[r2SCAN+rVV10] SiH3(NiPr2) adsorbed on dried amorphous SiO2, with strained, exposed Si and 1.4 free OH per nm², coverage 0.69 per nm², intact (remark: this method missed its lab check; one small patch, and a learned potential made the glass; the surface is metastable, as it has a lower form; at best metastable, as a reacted form is lower in r2SCAN+rVV10): ΔE_ads (negative means binding) = -1.50 eV
[r2SCAN+rVV10] N2H4 adsorbed on amorphous Al2O3 with 7.2 F per nm², not dissociated, surface concentration 0.90E14 cm-2 (remark: not checked against measurements; one small patch, and a learned potential made the glass; the surface is metastable, as it has a lower form): ΔE_ads (negative means binding) = -1.89 eV
[optB88-vdW//rev-vdW-DF2] CO2 on C-precovered Mo(110) (5.3 C/nm²), slab area 1.12 × 10⁻¹⁴ cm² per cell (remark: the same calculation in rev-vdW-DF2 missed its lab check on clean surfaces; the surface itself rearranges; the layer has a lower arrangement that the search missed): binding energy to the surface (negative if bound) = -2.27 eV, ΔE_ads relative to the clean surface (positive = weaker adsorption) = -0.72 eV
[HSE06-D3//r2SCAN+rVV10] HCOOH adsorbate on a fluorinated m-HfO2(-111) slab, 18.3 F atoms/nm², not dissociated, surface concentration 0.76E14 cm-2 (remark: not checked against measurements; the surface is metastable, as it has a lower form; a bond of the surface opens): ΔE_ads (negative means binding) = -1.26 eV
[RPBE-D3//r2SCAN+rVV10] Zr(NEtMe)4 adsorbed on Si(100)-(2×1), with one F on each dimer atom, not dissociated, surface concentration 0.42E14 cm-2 (remark: not checked against measurements; partly dissociated, with a bond stretched by over 18%; at best metastable, as a reacted form is lower in r2SCAN+rVV10): ΔE_ads (negative means binding) = -1.08 eV